{"compound": "(001)-oriented anatase TiO2 after surface hydroxylation (4.7 × 10¹⁴ terminal OH groups/cm²)", "system": "surface O atom (bonded to Ti, and to Ti of the adsorbate; 0.3 Å above the adsorbate-free surface's top heavy atom) beside the adsorbed product of the step O-Ti(OEt)3* + H2O → O-Ti(OH)(OEt)2* + EtOH (earlier: Ti(OEt)4 monomer binds at O-H and loses OEt as EtOH), coverage 0.78 per nm²", "method": "r2SCAN+rVV10", "remark": "the real surface's full reconstruction is left out; the product may have lower forms", "d_O-Ti [Å]": 1.78, "O–Ti bond length to the adsorbate [Å]": 1.84}